1. Ga2HfZrP4F2 [Imm2], at 6 GPa: PBEsol computed bandgap energy 0.00 eV
2. LuBi2N3 [#71]: PBE atomic volume 16.0 Å³/atom
3. ordered Mg0.25Cd0.25Zn0.5S [#156], ordered, space group P3m1, 30% unlike pairs: WC (remark: doubtful: it includes the strain energy of another functional's geometry) formation energy per atom -0.88 eV/atom
4. IrCo3Si4 [R3], -1% biaxial strain in the (0001) plane: PBE wavenumber of the lowest-lying optical phonon at the Brillouin zone centre (negative if imaginary) 138.9 1/cm
5. VSnS3Se [P3m1]: PBE+rVV10L (remark: doubtful: it includes the strain energy of another functional's geometry) formation energy per atom -0.58 eV/atom
6. Ba2SrTi3O9 [#156], uniaxial strain ∥ [1-100]: +2%: rigid-ion Morse (force field) (remark: doubtful) E(ε) − E(0) 3.468 meV/atom, longitudinal stress in uniaxial tension (+) or compression (−) 4.417 GPa
7. ordered SnHf0.5Ti0.5O3 [#225]: TPSS m_e* 0.24 mₑ
8. hexagonal BaTiO3 [P63/mmc], -2% uniaxial strain along [0001]: PBE reciprocal of the direction-averaged inverse hole effective mass 2.059 mₑ, E(ε) − E(0) 4.463 meV/atom, longitudinal stress in uniaxial tension (+) or compression (−) -5.276 GPa